H at an interstitial site (H(i)) in ordered Mg0.5Cd0.5O [Cm] was studied in DD-RSH-CAM, where its transition level above valence band (+1/0) equals 3.68 eV and its transition level below conduction band (+1/0) equals 0.06 eV.

The In_Si–Si_In double antisite in InSiS3 [P-31m] (charge: 0) was studied in r²SCAN+rVV10, where its energy to exchange two nearby atoms equals 2.90 eV.

The B–C complex (B(Si)–C(i)) in 4H-SiC was studied in HSE06, where its net spin moment (charge +1) equals 0 μB, its net spin moment (charge 0) equals 1 μB and its net spin moment (charge -1) equals 0 μB.

Within r²SCAN+rVV10, a (112)-oriented Ba4RbSb3O surface [I4/mcm] (top layer a half-occupied layer of Rb2O2, then Ba) is found to have an outer atoms move out from slab middle (Rb) of -0.06 Å and an outer atoms move out from slab middle (O) of -0.56 Å.